Y2Rh3Si5 (Ibam): theory against experiment

Band gap
- lab: 0 eV (a metal, no gap)
- calculated, DFT (r2SCAN): 0.00 eV